First-principles data

formula; space group; system; theory; result
ordered Sn₀.₆₂₅Si₀.₃₇₅; No. 115; -; MS2; density of states within about 0.2 eV of the Fermi level 0.065 states/eV per atom
PdTa; No. 129; +2% strain along the [100] axis, no transverse cell relaxation; MS-PBEl; "density of states within about 0.2 eV of the Fermi level 0.518 states/eV per atom; mean Fermi velocity 4.664 10⁵ m/s; energy relative to the unstrained cell 5.499 meV/atom; uniaxial stress, positive in tension 5.394 GPa"
MnAg₂Sr₂O₂Se₂; No. 139; -; HSE; "density of states within about 0.2 eV of the Fermi level 0.042 states/eV per atom; spin polarisation near the Fermi level 31.14 %; largest spin moment on one atom 4.270 μB"
Al₅Zn₂Ti; No. 12; (010)-plane biaxial strain: +2%, cell clamped out of plane; HSEsol; "density of states within about 0.2 eV of the Fermi level 0.247 states/eV per atom; energy relative to the unstrained cell 8.239 meV/atom; mean in-plane stress, positive in tension 4.035 GPa"